Calculated properties

Q: What does DFT-r2SCAN give for Y substituting for In (11-fold site) in Pd2In3 (P-3m1) (1 in 18)?
A: The a-axis length is 4.563 Å, the c is 5.611 Å, the mean distance between the dopant and its 11 nearest neighbours is 3.072 Å and the relative change in volume per atom is 1.351 %.

Q: What does DFT-r2SCAN give for N substituting for O (site 2 of 3) in ZrMoO5 (C2/c) (10% N)?
A: The a-axis length is 7.766 Å, the cell parameter along the b axis is 8.950 Å, the c is 7.864 Å, the mean separation between the doped site and its nearest neighbour (NN) is 1.788 Å and the relative change in volume per atom is 7.034 %.

Q: What does DFT-r2SCAN give for a Cl-on-S substitution (site 2 of 3) in Ag2BiInS4 (#31) (doped with 12.5% chlorine)?
A: The a-axis length is 8.757 Å, the cell parameter along the b axis is 7.032 Å, the c is 6.923 Å, the mean distance between the dopant and its 4 nearest neighbours is 2.856 Å and the relative change in volume per atom is 2.470 %.

Task: estimate the DFT-r2SCAN result for In2AlN3 (#156).
Answer: a-axis length 3.390 Å and c 16.69 Å

Task: estimate the DFT-r2SCAN result for a Cu-on-Co substitution (site 1 of 3) in FeCo3B4 (#6) (1-in-12 replacement).
Answer: a-axis length 3.924 Å, cell parameter along the b axis 3.002 Å, c 5.253 Å, mean distance between the dopant and its 7 nearest neighbours 2.174 Å and relative change in volume per atom 0.713 %

Q: What does DFT-r2SCAN give for La2SbSe (#123)?
A: The a-axis length is 4.492 Å and the c is 6.337 Å.

Task: estimate the DFT-r2SCAN result for Hg2SnGeAs4 (#82).
Answer: a-axis length 6.058 Å and c 11.73 Å

Task: estimate the r²SCAN+D3(BJ) result for TiSn4S10 (P-3m1).
Answer: a-axis length 3.617 Å and c 29.50 Å

Task: estimate the DFT-r2SCAN result for Ta6SbAs8P3 (#8) (middle one of the dopant pairs).
Answer: a-axis length 9.355 Å, cell parameter along the b axis 10.27 Å, c 13.47 Å and minimum distance between the two antimony atoms 3.842 Å

Task: estimate the DFT-r2SCAN result for an As-on-Co substitution in Co2AlSi2 (#164) (doped with 5.56% arsenic).
Answer: a-axis length 3.947 Å, c 4.568 Å, mean distance between the dopant and its 11 nearest neighbours 2.604 Å and relative change in volume per atom 2.408 %

Q: What does DFT-r2SCAN give for manganese distannide (#140)?
A: The a-axis length is 6.749 Å and the c is 5.647 Å.
In experiments on MnSn2 (I4/mcm), a = 6.66, c = 5.44 Å (CuAl2 type, X-ray diffraction).

Q: What does DFT-r2SCAN give for an Ag-on-Ti substitution in Ti2In5 (#127) (1-in-8 replacement)?
A: The a-axis length is 10.01 Å, the c is 3.019 Å, the mean distance between the dopant and its 12 nearest neighbours is 3.038 Å and the relative change in volume per atom is 0.699 %.

Q: What does DFT-r2SCAN give for Hg2GeSe4 (#82)?
A: The a-axis length is 5.760 Å and the c is 11.48 Å.
As measured, it has a = 5.67 Å (tetragonal, low-temperature modification).

Q: What does DFT-r2SCAN give for a La-on-Ba substitution in BaAgSi (#198) (1-in-8 replacement)?
A: The a-axis length is 6.873 Å, the mean distance between the dopant and its 20 nearest neighbours is 3.851 Å and the relative change in volume per atom is -1.423 %.

Task: estimate the DFT-r2SCAN result for a Bi-on-Ag substitution in SrAg3Se3 (#148) (1-in-12 replacement).
Answer: a-axis length 7.606 Å, c 22.42 Å, mean distance between the dopant and its 7 nearest neighbours 3.081 Å and relative change in volume per atom 3.945 %

Q: What does DFT-r2SCAN give for an Ag-on-Ta substitution in cubic KTO (1-in-8 replacement)?
A: The a-axis length is 3.996 Å, the mean distance between the dopant and its 6 nearest neighbours is 2.057 Å and the relative change in volume per atom is 0.446 %.

Task: estimate the DFT-r2SCAN result for Al substituting for Ga in Ba2Mg2Ga (P-1) (1 in 6).
Answer: a-axis length 7.106 Å, cell parameter along the b axis 7.110 Å, c 8.058 Å, mean distance between the dopant and its 4 nearest neighbours 2.940 Å and relative change in volume per atom 0.601 %

Q: What does DFT-r2SCAN give for an Os-on-Ru substitution in Ru2B3 (#194) (1-in-16 replacement)?
A: The a-axis length is 2.911 Å, the c is 12.77 Å, the mean distance between the dopant and its 7 nearest neighbours is 2.190 Å and the relative change in volume per atom is 0.138 %.

Q: What does DFT-r2SCAN give for Se substituting for As (8-fold site) in KCd4As3 (R-3m) (1 in 12)?
A: The a-axis length is 4.525 Å, the c is 36.15 Å, the mean distance between the dopant and its 8 nearest neighbours is 3.034 Å and the relative change in volume per atom is 1.051 %.

Q: What does DFT-PBEsol give for a film, in (11-20) orientation, of BeZnS2 (film thickness ~7 Å, {110}-oriented with respect to the parent cubic axes)?
A: The a-axis length is 6.254 Å, the cell parameter along the b axis is 6.281 Å, the average nearest-neighbor distance is 2.108 Å and the out-of-plane distance between the outermost atoms is 6.021 Å.

Task: estimate the DFT-r2SCAN result for a Pb-on-Bi substitution (site 1 of 2) in MgBiO3 (#146) (doped with 12.5% lead).
Answer: a-axis length 5.535 Å, c 14.23 Å, mean distance between the dopant and its 6 nearest neighbours 2.382 Å and relative change in volume per atom -0.187 %

Task: estimate the DFT-r2SCAN result for Cu2InBS4 (#82).
Answer: a-axis length 5.219 Å and c 10.26 Å

Q: What does DFT-PBEsol give for a Se-on-Cu substitution in stannite-type Cu2HgGeS4 (1-in-8 replacement)?
A: The a-axis length is 5.490 Å, the c is 10.53 Å and the relative change in volume per atom is 1.877 %.

Task: estimate the DFT-r2SCAN result for a Ge-on-P substitution (next to 1 B) in InAlBP3 (#156) (1-in-27 replacement).
Answer: a-axis length 3.746 Å, c 9.511 Å, mean separation between the doped site and its nearest neighbour (NN) 2.031 Å and relative change in volume per atom 0.309 %

Q: What does DFT-r2SCAN give for TaRuRhGe (#119)?
A: The a-axis length is 4.010 Å, the c is 7.310 Å, the ρ_calc is 12.93 g/cc, the average nearest-neighbor distance is 2.713 Å and the minimum atomic pair distance r_min is 2.713 Å.

Q: What does DFT-r2SCAN give for a S-on-As substitution (next to 4 In) in In7GaP4As4 (#25) (1-in-8 replacement)?
A: The a-axis length is 8.432 Å, the cell parameter along the b axis is 8.406 Å, the c is 5.971 Å, the mean distance between the dopant and its 4 nearest neighbours is 2.649 Å and the relative change in volume per atom is 0.564 %.

Task: estimate the DFT-r2SCAN result for Sn substituting for Si in HfPtSi (Pnma) (1 in 8).
Answer: a-axis length 6.616 Å, cell parameter along the b axis 3.930 Å, c 7.585 Å, mean distance between the dopant and its 9 nearest neighbours 2.780 Å and relative change in volume per atom 2.716 %

Q: What does DFT-HSE06 give for La2ZnVO6 (#148)?
A: The a-axis length is 5.598 Å, the c is 13.25 Å, the ρ_calc is 6.789 g/cc, the average nearest-neighbor distance is 2.030 Å and the minimum atomic pair distance r_min is 1.920 Å.

Q: What does DFT-r2SCAN give for BaSr2Ti3O9 (P4/mmm)?
A: The a-axis length is 3.942 Å and the c is 11.82 Å.

Task: estimate the DFT-r2SCAN result for an Al-on-Cd substitution in MgCdZn4S6 (#146) (1-in-4 replacement).
Answer: a-axis length 6.757 Å, c 19.09 Å, mean distance between the dopant and its 4 nearest neighbours 2.286 Å and relative change in volume per atom -0.091 %

Task: estimate the DFT-HSE06 result for a Fe-on-Zn substitution in copper zinc silicon selenide (#31) (1-in-4 replacement).
Answer: a-axis length 7.801 Å, cell parameter along the b axis 6.821 Å, c 6.485 Å, mean distance between the dopant and its 4 nearest neighbours 2.498 Å and relative change in volume per atom 0.187 %

Task: estimate the r²SCAN+D3(BJ) result for an In-on-Bi substitution in Bi2Ge3O9 (#176) (1-in-4 replacement).
Answer: a-axis length 6.804 Å, c 10.08 Å, mean distance between the dopant and its 3 nearest neighbours 2.101 Å and relative change in volume per atom -2.163 %